At the PET-OMat-S (machine-learned potential) level, Cu2Si (Fm-3m) (at the lattice parameters of Cu2Ge) (remark: without LO-TO splitting) shows a top optical phonon of 277 cm⁻¹.
According to Stillinger-Weber (force field), Zn5Hg3S5Se3 (P3m1) has a volume of 22.7 Å³ per atom.
According to DFT-LDA, Al2B (P-3m1) has a density of states within about 0.2 eV of the Fermi level of 0.266 states/eV per atom.
At the DFT (PBEsol) level, SnCd4Se5 (I4/mmm) (+2% strain applied along the [110] axis) shows a density of states within about 0.2 eV of the Fermi level of 0.181 states/eV per atom, an energy relative to the unstrained cell of 2.325 meV/atom and a uniaxial stress, positive in tension of 1.709 GPa.